Relaxed structures from a DFT study of the ligand transfer F* + CCl4 → Cl* + CFCl3, which hands Cl to a top La atom (originally bonded to 9 F) on LaF3(0001)

They can include metastable forms and reference structures, such as a clean host or a free molecule. Learned potentials proposed many of the starting structures, and made any amorphous part.

A slab (CCl4F81La27), relaxed in r2SCAN+rVV10 with the first 24 atoms held:
113
Lattice="12.3864 0 0 6.1932 10.727 0 0 0 27.5" pbc="T T F"
F 9.851 0.834 6.003
F 6.738 0.966 6.004
F 1.99 1.778 6.003
F 3.66 4.408 6.004
F 12.938 4.535 6
F 8.18 5.353 6.004
F 9.845 7.982 6
F 6.738 8.114 6.003
F 14.376 8.937 6
F 10.323 3.577 6.57
F 16.513 7.152 6.57
F 10.322 10.725 6.57
F 0 0 7.025
F 6.193 3.575 7.03
F 12.386 7.151 7.018
La 8.314 2.275 7.205
La 4.007 2.389 7.205
La 12.455 2.486 7.204
La 14.505 5.848 7.205
La 10.198 5.968 7.205
La 6.259 6.062 7.205
La 8.312 9.424 7.204
La 16.392 9.543 7.204
La 12.455 9.638 7.205
F 8.258 0.002 8.009
F 2.065 3.575 8.008
F 8.256 7.15 8.009
F 2.274 0.898 8.413
F 5.834 1.156 8.416
F 10.472 1.52 8.416
F 8.468 4.473 8.413
F 12.03 4.735 8.41
F 4.277 5.098 8.413
F 14.655 8.051 8.414
F 5.833 8.309 8.413
F 10.473 8.667 8.411
F 8.115 2.135 9.609
F 12.675 2.388 9.606
F 3.983 2.632 9.607
F 14.31 5.707 9.607
F 6.479 5.96 9.605
F 10.177 6.206 9.605
F 8.117 9.284 9.604
F 12.673 9.538 9.608
F 16.368 9.783 9.608
F 4.131 -0.001 10.381
F 10.321 3.574 10.382
F 16.514 7.154 10.382
La 6.191 1.146 10.843
La 2.107 1.213 10.839
La 10.283 1.217 10.842
La 12.384 4.72 10.837
La 4.088 4.795 10.838
La 8.298 4.787 10.837
La 6.19 8.298 10.837
La 10.284 8.368 10.836
La 14.491 8.366 10.842
F 0 0.001 10.868
F 6.192 3.576 10.872
F 12.387 7.15 10.865
F 8.257 0.001 11.291
F 2.064 3.575 11.291
F 8.257 7.151 11.284
F 4.248 2.117 12.066
F 12.096 2.412 12.065
F 8.421 2.615 12.069
F 10.439 5.698 12.061
F 5.908 5.993 12.061
F 14.618 6.197 12.065
F 16.632 9.278 12.068
F 12.104 9.56 12.069
F 8.428 9.766 12.06
F 10.141 0.899 13.277
F 6.539 1.177 13.276
F 1.893 1.482 13.259
F 3.958 4.473 13.257
F 12.726 4.765 13.258
F 8.094 5.071 13.259
F 10.142 8.052 13.26
F 6.533 8.339 13.261
F 14.289 8.649 13.276
F 4.134 0.001 13.668
F 10.318 3.573 13.667
F 16.513 7.153 13.668
La 4.078 2.273 14.474
La 8.383 2.398 14.476
La 12.313 2.485 14.472
La 10.27 5.851 14.463
La 14.573 5.971 14.472
La 6.124 6.057 14.464
La 16.466 9.417 14.475
La 8.378 9.549 14.462
La 12.311 9.638 14.474
F 12.378 -0.001 14.697
F 6.198 3.57 14.687
F 12.389 7.158 14.689
F 2.064 3.575 15.038
F 8.259 -0.001 15.099
F 8.256 7.153 15.08
F 2.541 0.817 15.661
F 5.635 0.96 15.699
F 10.396 1.799 15.7
F 8.734 4.417 15.675
F 11.823 4.545 15.659
F 4.218 5.36 15.659
F 14.936 7.974 15.699
F 5.646 8.101 15.677
F 10.389 8.936 15.675
Cl 13.105 2.56 17.857
Cl 3.618 2.922 17.858
Cl 14.241 5.252 17.854
C 14.45 3.579 18.415
Cl 14.448 3.581 20.183

A slab (CCl4F81La27), relaxed in r2SCAN+rVV10 with the first 24 atoms held:
113
Lattice="12.3864 0 0 6.1932 10.727 0 0 0 27.5" pbc="T T F"
F 9.851 0.834 6.003
F 6.738 0.966 6.004
F 1.99 1.778 6.003
F 3.66 4.408 6.004
F 12.938 4.535 6
F 8.18 5.353 6.004
F 9.845 7.982 6
F 6.738 8.114 6.003
F 14.376 8.937 6
F 10.323 3.577 6.57
F 16.513 7.152 6.57
F 10.322 10.725 6.57
F 0 0 7.025
F 6.193 3.575 7.03
F 12.386 7.151 7.018
La 8.314 2.275 7.205
La 4.007 2.389 7.205
La 12.455 2.486 7.204
La 14.505 5.848 7.205
La 10.198 5.968 7.205
La 6.259 6.062 7.205
La 8.312 9.424 7.204
La 16.392 9.543 7.204
La 12.455 9.638 7.205
F 8.257 0.001 8.019
F 2.066 3.575 8.019
F 8.256 7.15 8.02
F 2.282 0.906 8.407
F 5.835 1.144 8.416
F 10.462 1.523 8.414
F 8.478 4.48 8.414
F 12.033 4.723 8.405
F 4.265 5.102 8.412
F 14.666 8.058 8.41
F 5.834 8.298 8.411
F 10.462 8.673 8.409
F 8.091 2.155 9.609
F 12.666 2.358 9.606
F 4.013 2.641 9.607
F 14.283 5.736 9.609
F 6.47 5.926 9.604
F 10.219 6.217 9.604
F 8.091 9.312 9.601
F 12.665 9.501 9.609
F 16.399 9.792 9.61
F 4.131 -0.001 10.36
F 10.317 3.575 10.354
F 4.13 7.153 10.358
La 6.182 1.148 10.845
La 2.108 1.206 10.834
La 10.288 1.225 10.844
La 12.37 4.724 10.835
La 4.098 4.799 10.84
La 8.297 4.779 10.842
La 6.184 8.302 10.838
La 10.293 8.373 10.838
La 14.496 8.355 10.84
F 12.384 0.002 10.961
F 6.193 3.574 10.962
F 12.388 7.152 10.975
F 14.449 3.58 11.289
F 8.259 7.151 11.271
F 14.45 10.726 11.286
F 8.47 9.724 12.049
F 4.199 2.103 12.061
F 12.096 2.473 12.061
F 8.469 2.586 12.067
F 10.373 5.673 12.054
F 5.922 6.047 12.054
F 14.676 6.163 12.062
F 16.586 9.248 12.067
F 12.107 9.62 12.065
F 1.834 1.382 13.236
F 12.652 4.892 13.245
F 10.222 0.896 13.277
F 6.492 1.267 13.279
F 4.097 4.483 13.263
F 8.044 4.98 13.274
F 10.235 8.052 13.271
F 6.492 8.403 13.264
F 14.239 8.564 13.273
F 4.129 0.005 13.662
F 10.332 3.566 13.677
F 16.51 7.146 13.675
La 4.113 2.273 14.469
La 8.386 2.419 14.477
La 12.312 2.45 14.473
La 10.305 5.835 14.461
La 6.096 6.03 14.462
La 14.545 6.01 14.459
La 16.485 9.411 14.474
La 8.369 9.567 14.45
La 12.289 9.625 14.472
F 6.207 3.572 14.834
F 12.379 7.171 14.82
F 6.185 10.71 14.795
F 14.441 3.589 14.853
F 8.256 0.001 15.011
F 8.257 7.143 14.99
F 2.542 0.882 15.629
F 5.635 0.91 15.696
F 10.376 1.797 15.707
F 8.794 4.426 15.69
F 11.879 4.51 15.663
F 4.141 5.345 15.692
F 14.957 8.008 15.69
F 5.644 8.051 15.682
F 10.34 8.976 15.692
Cl 3.16 3.418 17.705
Cl 12.927 2.124 17.836
C 2.151 2.263 18.611
Cl 2.933 0.692 18.681
Cl 1.911 2.893 20.247

A slab (CCl4F81La27), relaxed in r2SCAN+rVV10 with the first 24 atoms held:
113
Lattice="12.3864 0 0 6.1932 10.727 0 0 0 27.5" pbc="T T F"
F 9.851 0.834 6.003
F 6.738 0.966 6.004
F 1.99 1.778 6.003
F 3.66 4.408 6.004
F 12.938 4.535 6
F 8.18 5.353 6.004
F 9.845 7.982 6
F 6.738 8.114 6.003
F 14.376 8.937 6
F 10.323 3.577 6.57
F 16.513 7.152 6.57
F 10.322 10.725 6.57
F 0 0 7.025
F 6.193 3.575 7.03
F 12.386 7.151 7.018
La 8.314 2.275 7.205
La 4.007 2.389 7.205
La 12.455 2.486 7.204
La 14.505 5.848 7.205
La 10.198 5.968 7.205
La 6.259 6.062 7.205
La 8.312 9.424 7.204
La 16.392 9.543 7.204
La 12.455 9.638 7.205
F 8.258 0.001 8.021
F 2.065 3.574 8.02
F 8.255 7.151 8.021
F 2.285 0.906 8.412
F 5.834 1.143 8.411
F 10.46 1.527 8.412
F 8.479 4.483 8.407
F 12.033 4.722 8.412
F 4.265 5.1 8.414
F 14.666 8.058 8.41
F 5.836 8.294 8.408
F 10.459 8.672 8.408
F 8.085 2.168 9.601
F 12.665 2.347 9.608
F 4.021 2.642 9.611
F 14.283 5.734 9.609
F 6.469 5.924 9.607
F 10.211 6.216 9.606
F 8.087 9.314 9.607
F 12.661 9.498 9.603
F 16.414 9.794 9.603
F 4.13 0 10.356
F 10.325 3.574 10.357
F 16.51 7.152 10.351
La 2.11 1.203 10.84
La 6.182 1.151 10.837
La 10.295 1.222 10.839
La 12.376 4.724 10.843
La 4.098 4.802 10.844
La 8.302 4.779 10.834
La 6.176 8.3 10.836
La 10.292 8.374 10.839
La 14.489 8.354 10.84
F 0.002 0 10.981
F 6.191 3.578 10.98
F 12.387 7.149 10.968
F 8.259 0.001 11.268
F 2.065 3.575 11.284
F 8.256 7.154 11.285
F 8.478 2.567 12.049
F 4.191 2.092 12.067
F 12.109 2.474 12.063
F 10.387 5.676 12.06
F 5.902 6.059 12.062
F 14.668 6.158 12.066
F 16.561 9.248 12.053
F 12.118 9.627 12.053
F 8.486 9.733 12.061
F 8.018 4.949 13.232
F 6.452 8.482 13.249
F 10.253 0.901 13.273
F 6.486 1.261 13.263
F 1.843 1.397 13.274
F 4.042 4.47 13.276
F 12.68 4.852 13.277
F 10.301 8.058 13.26
F 14.233 8.546 13.273
F 10.321 3.582 13.661
F 4.139 7.141 13.677
F 10.318 10.722 13.674
La 8.368 2.418 14.449
La 4.103 2.259 14.474
La 12.284 2.47 14.472
La 10.31 5.851 14.468
La 6.117 6.02 14.475
La 14.578 5.996 14.476
La 16.504 9.407 14.461
La 8.352 9.591 14.46
La 12.29 9.604 14.461
F 12.378 0.018 14.842
F 6.185 3.556 14.809
F 12.4 7.147 14.843
F 8.249 7.166 14.843
F 14.448 3.574 14.996
F 14.453 10.718 14.976
F 8.733 4.464 15.624
F 2.58 0.86 15.692
F 5.649 0.897 15.681
F 10.334 1.829 15.694
F 11.831 4.483 15.695
F 4.176 5.368 15.706
F 14.987 8.005 15.689
F 5.685 8.074 15.666
F 10.333 8.923 15.686
Cl 9.374 6.958 17.709
Cl 6.765 5.648 17.849
C 8.381 5.786 18.612
Cl 9.173 4.219 18.657
Cl 8.154 6.394 20.259
